Computed values

formula; symmetry; system; functional; remark; result
NbSi2; P6222; Pt on Si's site; optB86b-vdW on r2SCAN geometries; not checked against measurements; defect formation energy of dissolved Pt, chemical potentials fixed by bulk Pt and bulk Si 0.78 eV
molybdenum carbide MoC; P-6m2; W atom occupying a Mo lattice site, Δμ_i ≤ 0 and vacancy E_f ≥ 0 as the only bounds on the rich limits, no limits from other compounds; optB86b-vdW on r2SCAN geometries; not checked against measurements; "heat of solution of bulk tungsten at the Mo-rich limit -0.04 eV; heat of solution of bulk tungsten at the C-rich limit -0.49 eV"